First-principles data

At the DFT (r2SCAN) level, Fe4AuAl5 (P4/mmm) shows a largest spin moment within a sphere of 2.17 μB.
At the DFT (r2SCAN) level, HfIr6Si4 (P-6m2) shows an elastic constant (C11) of 427 GPa, an elastic constant (C12) of 189 GPa, an elastic constant (C13) of 210 GPa, an elastic constant (C33) of 412 GPa and an elastic constant (C44) of 95.6 GPa.
According to DFT (r2SCAN), Lu2Ir3Si5 (Ibam) has a colour CIELAB (L*) of 69, a colour CIELAB (a*) of 5, a colour CIELAB (b*) of 1 and a colour CIELAB (C*) of 5.
At the DFT (r2SCAN) level, MnNi2CuN (P4/mmm) shows a mean Bader basin volume (Mn) of 10.1 Å³, a mean Bader basin volume (Ni) of 11.0 Å³, a mean Bader basin volume (Cu) of 13.5 Å³ and a mean Bader basin volume (N) of 8.0 Å³.
According to r2SCAN+rVV10, PbBrCl5 (C2/c) has a mean Bader charge (Pb) of 1.69 e, a mean Bader charge (Br) of 0.20 e and a mean Bader charge (Cl) of -0.38 e.
According to r2SCAN+rVV10, C44H32O2P2 (C2) has a calculated band gap of 3.02 eV.
According to DFT (r2SCAN), Ce2PrTbN4 (P2/m) has a formation energy of -1.71 eV/atom.
At the DFT (r2SCAN) level, ScNi6Ga6 (Immm) shows a volume of 13.0 Å³/atom.
At the DFT (r2SCAN) level, CaRh2GaSi (I4mm) shows a mean Bader charge (Ca) of 1.43 e, a mean Bader charge (Rh) of -0.99 e, a mean Bader charge (Ga) of 0.07 e and a mean Bader charge (Si) of 0.47 e.
At the hybrid DFT (HSE06) level, ordered AlSb0.75As0.25 (P-43m) shows a calculated band gap of 1.42 eV.
According to DFT (r2SCAN), Pb2FeIrO8 (Cmmm) has an electrons per atom (filled shells, Pb 6s) of 0.9, a band centre from the Fermi level (filled shells, Pb 6s) of -8.11 eV, an electrons per atom (filled shells, Pb 6p) of 0.8, a band centre from the Fermi level (filled shells, Pb 6p) of -4.85 eV, an electrons per atom (filled shells, Fe 3d) of 5.7 and a band centre from the Fermi level (filled shells, Fe 3d) of -4.85 eV.
According to r2SCAN+rVV10, La4SbTeSe2 (Imma) has a band centre from the Fermi level (filled shells, Se 4p) of -4.46 eV.